NbGe3 (No. 139) was studied in r2SCAN meta-GGA, where its formation energy equals 0.04 eV/atom.
Within r2SCAN meta-GGA, CoCrYSi2 (No. 129) is found to have a largest atomic moment of 2.81 μB, a magnetisation of 0.00 T, a size of the spin polarisation at Fermi level of 0.00 % and a lead of parallel spins over the best other order of -308 meV per magnetic atom.
Al2HfSe5 (P3m1) was studied in r2SCAN+rVV10, where its formation energy equals -1.18 eV/atom.
Within r2SCAN meta-GGA, SrTeF6 (P21/c) is found to have a density of 4.39 g/cm³, an energy above competing phases of 1 meV/atom and a cohesive energy of 4.17 eV/atom.
MoSrSiO6 (No. 1) was studied in r2SCAN meta-GGA, where its density equals 4.03 g/cm³, its energy above competing phases equals 50 meV/atom and its cohesive energy equals 6.04 eV/atom.
Sc3Be2O2N3 (No. 36) was studied in r2SCAN meta-GGA, where its volume equals 9.8 Å³/atom.
Within r2SCAN+rVV10 fit to orders, GdIBr (No. 186) is found to have a magnon bandwidth by the fit to orders of 74 meV, a Curie-Weiss temperature by the fit to orders of 712 K and a mean-field Curie temperature by the fit to orders of 712 K.
MgPd5P4 (Pmm2) was studied in r2SCAN+rVV10, where its magnetic moment equals 0.00 μB/atom.
Ni11Co4La3 (No. 65) was studied in r2SCAN meta-GGA, where its largest atomic moment equals 1.87 μB, its magnetisation equals 0.47 T, its size of the spin polarisation at Fermi level equals 53 % and its lead of parallel spins over the best other order equals 15 meV per magnetic atom.
Within r2SCAN+rVV10, NbBiSe4 (No. 14) is found to have a formation energy of -0.64 eV/atom.
La3MoS6 (P21/m) was studied in r2SCAN+rVV10, where its volume equals 22.6 Å³/atom.
Within HSE06 hybrid DFT, Fe2Zn3SiS8 (No. 39) is found to have a calculated band gap of 1.77 eV.